Computed values

amorphous Ga-Zn-O with Ga:Zn = 1:5, Ga atom (with a share of the trapped electrons; neighbours O at 1.84, 1.89 and 1.96 Å; nearest metal Zn at 2.35 Å; 3.86 Å from the defect) at interstitial H (charge -1; as a hydroxyl; nearest metals Zn at 2.4 Å, Zn at 2.4 Å, Zn at 2.4 Å, Ga at 2.9 Å and Zn at 2.9 Å); LAK on r2SCAN geometries (remark: such values missed their lab check; a learned potential made the glass; metals trap two of the electrons, and in HSE06 such forms are almost never as stable as charge +1); nuclear quadrupole coupling constant C_Q of ⁷¹Ga: -26.2 MHz; asymmetry parameter of the nuclear quadrupole interaction: 0.48
a-In–Ga–Zn–O with cation ratio In:Ga:Zn = 1:2:1, Ga atom (bonded to 4 O; 3.20 Å from the defect) at an O vacancy (charge +2; the missing O was bonded to 1 In and 2 Ga; nearest metals Ga at 2.1 Å, In at 2.4 Å, Ga at 2.5 Å, Ga at 3.2 Å and Ga at 3.4 Å); HSE06 on r2SCAN geometries (remark: such values missed their lab check; a learned potential made the glass); nuclear quadrupole coupling constant C_Q of ⁷¹Ga: 18.9 MHz
amorphous Ga-Zn oxide (Ga:Zn = 2:1), Ga atom (bonded to 4 O; 3.74 Å from the defect) at an O vacancy holding one H (charge -1; as H on metal; the missing O was bonded to 3 Ga; nearest metals Ga at 1.4 Å, Ga at 1.6 Å, Ga at 2.2 Å, Ga at 3.4 Å and Zn at 3.4 Å); HSE06 on r2SCAN geometries (remark: such values missed their lab check; a learned potential made the glass; metals trap two of the electrons, and in HSE06 such forms are almost never as stable as charge +1); nuclear quadrupole coupling constant C_Q of ⁷¹Ga: 10.2 MHz
amorphous In-Ga-O with In:Ga = 2:1, Ga atom (bonded to 4 O; 3.22 Å from the defect) at an O vacancy holding one H (charge +1; as H on metal; the missing O was bonded to 1 In and 2 Ga; nearest metals Ga at 2.1 Å, Ga at 2.5 Å, In at 3.1 Å, Ga at 3.2 Å and Ga at 3.6 Å); LAK on r2SCAN geometries (remark: such values missed their lab check; a learned potential made the glass; the sign means little, as η is near 1); nuclear quadrupole coupling constant C_Q of ⁷¹Ga: 15.3 MHz